Simulation summary

DFT (PBEsol) gives Au (space group Fm-3m) an elastic stiffness constant C44 of 34.94 GPa, a Poisson's ratio from the Hill-averaged bulk and shear moduli of 0.435, a polycrystalline longitudinal sound velocity of 3.275 km/s, a shear sound speed (polycrystalline) of 1.108 km/s and a Debye temperature from elastic constants of 145.9 K. In experiments on it, the C44 is 42 GPa (cubic, single crystal, 296.5 K), the Poisson's ratio is 0.42 (fcc), the longitudinal speed of sound is 3240 m/s (293 K, hard drawn), the transverse speed of sound is 1200 m/s (293 K, hard drawn) and the Debye temperature is 170 K (fcc).
SCAN predicts that B2 HfRu has an elastic stiffness constant C44 of 92.89 GPa, a Poisson's ratio from the Hill-averaged bulk and shear moduli of 0.279, a polycrystalline longitudinal sound velocity of 5.098 km/s, a shear sound speed (polycrystalline) of 2.825 km/s and a Debye temperature from elastic constants of 368.6 K.
SevenNet-0 (machine-learned potential) predicts that Ni3Si5Sb (space group P3m1) has an elastic stiffness constant C44 of 17.67 GPa.
GFN1-xTB (tight binding) predicts that In5P3As2 (space group R3m) has an elastic stiffness constant C44 of 15.95 GPa, a Poisson's ratio from the Hill-averaged bulk and shear moduli of 0.357, a Vickers hardness predicted by an empirical model of 2.929 GPa, a polycrystalline longitudinal sound velocity of 4.173 km/s, a shear sound speed (polycrystalline) of 1.970 km/s and a Debye temperature from elastic constants of 219.6 K.